Simulation summary

At the r²SCAN level, Cd$_7$ZnSeTe$_7$ (R3m) shows an a-axis length of 4.558 Å and a unit cell dimension c of 89.56 Å.